Computed values

| formula | symmetry | functional | formation energy per atom [eV/atom] |
|---|---|---|---|
| La11Co4Ga9 | Cmmm | r²SCAN | -0.4 |
| CsRb(SeH)2 | I4/m, no. 87 | r2SCAN+rVV10 | -0.9 |
| Sr2LaIr | P3m1 | r²SCAN | -0.4 |
| La2SnI8 | C2/m, no. 12 | r2SCAN+rVV10 | -1.4 |
| TlH2I3 | C2/c, no. 15 | r2SCAN+rVV10 | -0.2 |
| Ti3Fe3N | Fd-3m, no. 227 | r²SCAN | -0.7 |
| MoMn2B4 | Immm | r²SCAN | -0.4 |
| K4ZnBi2 | C2221 | r2SCAN+rVV10 | -0.5 |